Calculated properties

compound, space group, theory, formation energy [eV per atom], expt.
tricalcium tungstate (Ca3WO6), C2/m, r2SCAN+rVV10, -3.07, Ca3WO6 (P21/c): formation enthalpy = -2933 kJ/mol (298 K)